DFT results

Ga₂La₂Zn₃ [C2/m, no. 12] | r2SCAN | Debye temperature ΘD from the average sound velocity 255.7 K
CrGaInO₆Sc [R3, no. 146] | PET-OMat-S (machine-learned potential) | Debye temperature ΘD from the average sound velocity 558.6 K
Y2Fe2In [P2/m] | PBEsol | Debye temperature ΘD from the average sound velocity 295.0 K
Bi₂Li₄Sr [R3̄m, no. 166] | PBEsol | Debye temperature ΘD from the average sound velocity 240.4 K
AgAl₃Ti₂ [Cmmm, no. 65] | PBEsol | Debye temperature ΘD from the average sound velocity 487.8 K
Ti4CO3 [Pm-3m] | MACE-MPA-0 (machine-learned potential) | Debye temperature ΘD from the average sound velocity 703.9 K
PdSSe [P2₁3, no. 198] | MACE-MPA-0 (machine-learned potential) | Debye temperature ΘD from the average sound velocity 235.8 K
RuNi4Al5 [C2/m] | PBEsol | Debye temperature ΘD from the average sound velocity 492.6 K